Simulation summary

Task: estimate the optB88-vdW//r²SCAN+rVV10 result for the reaction Mo(CO)5* + H2 → Mo(CO)5(H2) (which leaves the surface) on Cu2O(100) with 5.6 bridging OH per nm² (a model of copper's native oxide), carrying the product of Mo(CO)6 → Mo(CO)5* + CO (in-plane cell area 1.43 nm²) (remark: not checked against measurements).
Answer: ΔE‡ (from the adsorbed state) 0.76 eV, E<sub>TS</sub> relative to the separated reactants 0.66 eV and reaction energy from the separated reactants to the adsorbed products 0.32 eV

Q: What does r²SCAN+rVV10 give for the reaction N-H* + Hf(OiPr)4 → N-Hf(OiPr)3* + iPrOH (Hf(OiPr)4 = tetraisopropoxohafnium) at a full inhibitor layer of acetic acid (bound by AcOH + NH2* → C2H3O2* + NH3; 4.3 per nm²), less one molecule per cell, on amorphous Si<sub>3</sub>N<sub>4</sub> with 4.3×10¹⁴ cm⁻² NH<sub>2</sub> and 4.3×10¹⁴ cm⁻² NH (in-plane cell area 1.16 nm²) (remark: not checked against measurements; crowded by its periodic images; its edge-sharing tetrahedra may be unusually reactive; one patch of a glass that a learned potential made; the slab has a lower form)?
A: The ΔE‡ (from the adsorbed state) is 1.10 eV.

Q: What does optB88-vdW//r²SCAN+rVV10 give for the reaction BuCCH → C6H9* + H* (by C-H scission; BuCCH = 1-hexyne) on clean (111) surface of copper (in-plane cell area 0.88 nm²) (remark: r2SCAN+rVV10 missed its lab check on barriers)?
A: The ΔE‡ (from the adsorbed state) is 1.60 eV and the E<sub>TS</sub> relative to the separated reactants is 0.11 eV.

Q: What does HSE06-D3(BJ)//r²SCAN+rVV10 give for the reaction PH3(g) → PH2* + H* (dissociative adsorption) at the two atoms of one dimer (bare Si and bare Si) on clean Si(001)-(2×1) with a subsurface Ge atom under the reaction site (in-plane supercell area 2.36 nm²) (remark: r2SCAN+rVV10 missed its lab check on barriers)?
A: The transition-state energy relative to the adsorbed state is 0.80 eV, the E<sub>TS</sub> relative to separated reactants is -0.65 eV and the E<sub>a</sub>,rev is 1.79 eV.

Q: What does r²SCAN+rVV10 give for the etch step (*O)2SiF2 + COF2(g) → (*O)SiF3 + *OCOF (COF2 breaking the Si-O back bond) on α-quartz SiO2(0001) with 9.7 F per nm² (1.44 nm² cell) (remark: this method missed its lab check on barriers)?
A: The intrinsic activation barrier (referenced to the adsorbed reactants) is 2.14 eV, the TS energy relative to isolated reactants is 1.85 eV, the E<sub>a</sub>,rev is 1.40 eV and the overall barrier height (largest energy of any state relative to any preceding state) is 2.14 eV.

Q: What does optB88-vdW//r²SCAN+rVV10 give for the reaction MeSH → SMe* + H* (by S-H scission; MeSH = methanethiol) on amorphous Al<sub>2</sub>O<sub>3</sub> surface with an OH density of 7.2 nm⁻² (in-plane cell area 1.11 nm²) (remark: r2SCAN+rVV10 missed its lab check on barriers; one patch of a glass that a learned potential made; the slab has a lower form)?
A: The ΔE‡ (from the adsorbed state) is 0.84 eV and the E<sub>TS</sub> relative to the separated reactants is 0.01 eV.

Q: What does RPBE//r²SCAN+rVV10 give for the reaction EtOH → C2H5O* + H* (by C-H scission; EtOH = ethanol) on clean (110) surface of tungsten (in-plane cell area 1.13 nm²) (remark: r2SCAN+rVV10 missed its lab check on barriers)?
A: The ΔE‡ (from the adsorbed state) is 0.94 eV and the E<sub>TS</sub> relative to the separated reactants is 0.70 eV.

Task: estimate the optB88-vdW//r²SCAN+rVV10 result for the reaction MoCp2H2 → C10H11Mo* + H* (by C-H scission; MoCp2H2 = bis(cyclopentadienyl)dihydridomolybdenum) on clean (0001) surface of ruthenium (in-plane cell area 1.01 nm²) (remark: r2SCAN+rVV10 missed its lab check on barriers; crowded by its periodic images; the adsorbed molecule has a nearly broken bond).
Answer: ΔE‡ (from the adsorbed state) 0.95 eV

Task: estimate the r²SCAN+rVV10 result for the etch step (*Si)SiF3 + *Si-F → *Si + *Si + SiF4(g) (SiF4 leaving, with a neighbour's F; once the site has reacted with 2 F2) on Si(100)-(2×1) slab fully F-capped at the dimers, one F per dimer atom (1.18 nm² slab cell) (remark: this method missed its lab check on barriers).
Answer: kinetic barrier 1.50 eV and reverse barrier from the adsorbed products 1.01 eV

Task: estimate the r²SCAN+rVV10 result for the reaction ZnEt2 → ZnEt* + Et* (dissociative adsorption) on clean iridium (111) surface (in-plane supercell area 1.02 nm²) (remark: this method missed its lab check on barriers; no saddle was found).
Answer: activation energy relative to the initial point of the path 0.00 eV

Task: estimate the optB88-vdW//r²SCAN+rVV10 result for the reaction C3H9OSi* + H* → C3H10OSi at a full inhibitor layer of methoxytrimethylsilane (bound by SiMe3(OMe) + H* → SiC3H9* + CH4O; 2.5 per nm²) on amorphous HfO<sub>2</sub> surface with an OH density of 6.7 nm⁻² (in-plane cell area 1.19 nm²) (remark: r2SCAN+rVV10 missed its lab check on layers' densities and losses; one patch of a glass that a learned potential made).
Answer: energy barrier to reaction 0.74 eV, reaction energy to the adsorbed products 0.72 eV, overall reaction energy to the desorbed, non-interacting products 2.25 eV and energy required to desorb the gaseous product 1.53 eV

Q: What does optB88-vdW//r²SCAN+rVV10 give for the reaction MoCl5 → MoCl4* + Cl* at a full inhibitor layer of hexafluoroacetylacetone (enol) (bound by Hhfac → C5HO2F6* + ½ H2; 2.8 per nm²) on bare TiN(100) (1.78 nm² cell) (remark: not checked against measurements; an unconfirmed saddle; the adsorbed precursor is ionized, so this holds only at about one per cell)?
A: The ΔE‡ (from the adsorbed state) is 1.26 eV.

Task: estimate the RPBE//r²SCAN+rVV10 result for the reaction SiH4(g) → SiH3* + H* (dissociative adsorption) at the two atoms of one dimer (bare Si and bare Si) on clean (2×1)-reconstructed Si<sub>0.25</sub>Ge<sub>0.75</sub>(001) under −3.0% epitaxial strain, matched to Si (in-plane supercell area 2.36 nm²) (remark: r2SCAN+rVV10 missed its lab check on barriers; one random arrangement of the alloy).
Answer: transition-state energy relative to the adsorbed state 0.36 eV, E<sub>TS</sub> relative to separated reactants 0.44 eV, E<sub>a</sub>,rev 1.98 eV and energetic span δE, max(E<sub>j</sub> − E<sub>i</sub>) with state j after state i 0.44 eV

Task: estimate the optB88-vdW//r²SCAN+rVV10 result for the reaction C2H5O* + H* → EtOH at a full inhibitor layer of ethanol (bound by EtOH + OH* → C2H5O* + H2O; 3.4 per nm²) on amorphous WO3 with 4.1 OH per nm² (a model of tungsten's native oxide) (1.46 nm² cell) (remark: r2SCAN+rVV10 missed its lab check on layers' densities and losses; may be too low, as electrons probably enter the slab's coarsely sampled conduction band; one patch of a glass that a learned potential made).
Answer: energy barrier to reaction 0.25 eV, reaction energy to the adsorbed products 0.18 eV, overall reaction energy to the desorbed, non-interacting products 2.16 eV and energy required to desorb the gaseous product 1.99 eV

Task: estimate the optB88-vdW//r²SCAN+rVV10 result for the reaction aniline → NHPh* + H* (by N-H scission) on pristine RuO<sub>2</sub>(110) (in-plane cell area 1.18 nm²) (remark: r2SCAN+rVV10 missed its lab check on barriers; its electronic state is in doubt; r2SCAN+rVV10's magnetism here may be an artefact).
Answer: ΔE‡ (from the adsorbed state) 0.37 eV and E<sub>TS</sub> relative to the separated reactants -2.11 eV

Q: What does r²SCAN+rVV10 give for the etch step HCl(g) → Cl (on 1 Ni) + H (on 1 O) (HCl splitting its H-Cl bond, starting over Ni and O) on bare NiO(100) (1.38 nm² cell) (remark: not checked against measurements; no Hubbard U; no saddle was found)?
A: The forward activation energy, relative to the initial state (IS) is 0.00 eV.